Simulation summary

Task: estimate the PET-OMat-S (machine-learned potential) result for ordered Sn0.2Si0.8C (space group R3m) (uniaxially strained by -0.8% along [1-100]).
Answer: E_strain 0.894 meV per atom and uniaxial normal stress (compression negative) -3.023 GPa